Task: estimate the DFT (r2SCAN) result for MnPdAs (space group Pnma).
Answer: bulk modulus K 115 GPa

Task: estimate the DFT (r2SCAN) result for Ti3MoC4 (space group R-3m).
Answer: bulk modulus K 286 GPa